{"formula": "[AuI(H2O)] (solvent: water)", "case": "linear structure, 2S + 1 = 1", "xc": "ωB97M-V/SMD//B3LYP-D4 with no outer waters", "Wiberg bond order of the Au–I bond": 0.63, "Wiberg bond index (WBI) of the Au–water bond": 0.22}